formula, symmetry, functional, mean atomic volume [A^3/atom]
RbLi2ScAs2, "P-3m1, no. 164", DFT-r2SCAN, 22.5
ordered Al0.75Ga0.25Sb, "P-43m, no. 215", r²SCAN+rVV10, 29.0